monoclinic RbNaMnCl4 in P21/m
functional: r2SCAN+U+rVV10
computed VBM–CBM gap: 4.5 eV

rhombohedral CsNa2GdBr6 in R3
functional: r2SCAN+rVV10
computed VBM–CBM gap: 3.4 eV

SrCo2(AsO4)2 in P-1
functional: HSE06 hybrid DFT
computed VBM–CBM gap: 4.1 eV

monoclinic BaB4O6F2 in P21/c
functional: HSE06 hybrid DFT
computed VBM–CBM gap: 8.5 eV

hexagonal BaCaAs2 in P-62m
functional: HSE06 hybrid DFT
computed VBM–CBM gap: 0.6 eV

triclinic C13H10ClN3O3 in P-1
functional: HSE06 hybrid DFT
computed VBM–CBM gap: 3.7 eV

monoclinic (Cl3)(AsF6) in P21/c
functional: r2SCAN+rVV10
computed VBM–CBM gap: 2.6 eV

orthorhombic FrLi2P in Pmmn
functional: r2SCAN+rVV10
computed VBM–CBM gap: 0.9 eV

orthorhombic Ni2Rh2GeSi in Pmc21
functional: HSE06 hybrid DFT
computed VBM–CBM gap: 0.0 eV

monoclinic SnBF4 in P21/c
functional: HSE06 hybrid DFT
computed VBM–CBM gap: 0.0 eV

orthorhombic SrMn2CrF8 in Cmmm
functional: r2SCAN+U
computed VBM–CBM gap: 1.8 eV

trigonal Cs2NbF6 in P-3m1
functional: GW (G0W0@r2SCAN)
computed VBM–CBM gap: 4.3 eV

rhombohedral KLuO2 in R-3m
functional: HSE06 hybrid DFT
computed VBM–CBM gap: 5.5 eV

triclinic Cr7TiO12 in P1
functional: r2SCAN+U
computed VBM–CBM gap: 1.1 eV

tetragonal WPt6Ag in P4/mmm
functional: r2SCAN meta-GGA
computed VBM–CBM gap: 0.0 eV

orthorhombic In2SnI2Cl2 in Immm
functional: HSE06 hybrid DFT
computed VBM–CBM gap: 1.9 eV